First-principles data

transition-state theory on optB88-vdW//r2SCAN+rVV10 predicts that the reaction [C2H2N3]* + Ru(EtCp)2 → EtCp* + [C2H2N3]Ru(EtCp) (Ru(EtCp)2 = bis(ethylcyclopentadienyl)ruthenium) at a full inhibitor layer of 1,2,4-triazole (bound by triazole + OH* → C2H2N3* + H2O; 3.4 per nm²) on a-SiO2 slab with 4.1 surface OH per nm² (1.45 nm² periodic slab, gas held at 10 Pa) (remark: not checked against measurements; a higher saddle may lie on the way; from a constrained structure, not a true saddle; one patch of a glass that a learned potential made; the slab has a lower form; with estimated vibrations) has an Arrhenius parameter Ea for the rate constant from the adsorbed state at 250 °C of 3.06 eV, a log10 of the first-order rate constant for reaction of the adsorbed species, in s⁻¹, at 250 °C of -18.5 and a log10 of the reaction probability at 250 °C of -28.0.
transition-state theory on optB88-vdW//r2SCAN+rVV10 predicts that the reaction O-H* + MoCp2H2 → O-MoH2(C5H5)* + CpH (MoCp2H2 = bis(cyclopentadienyl)dihydridomolybdenum) at a full inhibitor layer of bis(dimethylamino)dimethylsilane (bound by SiMe2(NMe2)2 + H* → SiC4H12N* + C2H7N; 1.8 per nm²) on a-Al2O3 slab with 7.2 surface OH per nm² (1.11 nm² periodic slab, gas held at 10 Pa) (remark: not checked against measurements; one patch of a glass that a learned potential made; the slab has a lower form; with estimated vibrations) has an Arrhenius parameter Ea for the rate constant from the adsorbed state at 250 °C of 2.34 eV, a log10 of the first-order rate constant for reaction of the adsorbed species, in s⁻¹, at 250 °C of -10.3, a log10 of the rate constant of the reverse reaction in s⁻¹ at 250 °C of 5.1 and a log10 of the reaction probability at 250 °C of -20.9.
transition-state theory on r2SCAN+rVV10 gives the reaction N-H* + SiH4 → N-SiH3* + H2 on non-crystalline Si3N4 with 4.3 surface NH2 and 4.3 surface NH per square nanometer (1.16 nm² periodic slab, gas held at 10 Pa) (remark: this method missed its lab check on sticking probabilities; its edge-sharing tetrahedra may be unusually reactive; one patch of a glass that a learned potential made; the saddle may be that of another motion; the slab has a lower form) an Arrhenius parameter Ea for the rate constant from the adsorbed state at 250 °C of 1.43 eV, a base-10 logarithm of the Arrhenius A factor for reaction from the adsorbed precursor state in s⁻¹ at 250 °C of 11.0, a log10 of the first-order rate constant for reaction of the adsorbed species, in s⁻¹, at 250 °C of -2.8, a log10 of the rate constant of the reverse reaction in s⁻¹ at 250 °C of -8.3 and a log10 of the reaction probability at 250 °C of -15.0.
transition-state theory on rev-vdW-DF2//r2SCAN+rVV10 predicts that the reaction C5H14NSi* + H2O → SiMe3(NMe2) + OH* at a full inhibitor layer of (dimethylamino)trimethylsilane (bound by SiMe3(NMe2) → SiC5H14N* + ½ H2; 1.9 per nm²) on clean (0001) facet of Ru (1.57 nm² periodic slab, gas held at 10 Pa) (remark: r2SCAN+rVV10 missed its lab check on layers' densities and losses) has an Arrhenius parameter Ea for the rate constant from the adsorbed state at 250 °C of 0.82 eV, a log10 of the first-order rate constant for reaction of the adsorbed species, in s⁻¹, at 250 °C of 5.3, a log10 of the rate constant of the reverse reaction in s⁻¹ at 250 °C of 5.6, an Arrhenius activation energy of the gaseous product's desorption step, 250 °C of 0.82 eV, a 250 °C desorption rate constant of the gaseous product, as log10(k/s⁻¹) of 10.9 and a log10 of the reaction probability at 250 °C of -7.8.
transition-state theory on r2SCAN+rVV10 gives the reaction MoCp2H2 → C10H11Mo* + H* (by C-H scission; MoCp2H2 = bis(cyclopentadienyl)dihydridomolybdenum) at a full inhibitor layer of acetic acid (bound by AcOH → C2H3O2* + ½ H2; 7.4 per nm²), less one molecule per cell, on bare W(110) (1.48 nm² cell, gas at 10 Pa) (remark: not checked against measurements; a higher saddle may lie on the way; with estimated vibrations) an Arrhenius parameter Ea for the rate constant from the adsorbed state at 250 °C of 3.16 eV, a base-10 logarithm of the Arrhenius A factor for reaction from the adsorbed precursor state in s⁻¹ at 250 °C of 12.2, a log10 of the first-order rate constant for reaction of the adsorbed species, in s⁻¹, at 250 °C of -18.2 and a log10 of the reaction probability at 250 °C of -32.1.